DFT results

| compound | space group | theory | density [g/cm³] | energy above competing phases [meV/atom] | cohesive energy [eV/atom] |
|---|---|---|---|---|---|
| monoclinic Ga₃Li₃SiTe₄Se₄ | #3 | r²SCAN+rVV10 | 4.49 | 14 | 3.39 |
| cubic Sc₂Sr₃Si₃O₁₂ | #230 | r2SCAN meta-GGA | 4.23 | 4 | 6.49 |